Computed values

When Al5Ag5Sr2 [#38] is calculated with r2SCAN, the elastic constant (C44) is 28.0 GPa, the elastic constant (C55) is 47.3 GPa and the elastic constant (C66) is 36.1 GPa.